Computed values

| Formula | Symmetry | Theory | Remark | Specific surface energy [J m⁻²] |
|---|---|---|---|---|
| (2 1 0)-oriented wurtzite-derived orthorhombic N₂SnZn surface | Pna2₁, no. 33 | r2SCAN+rVV10 | may be polar | 1.91 |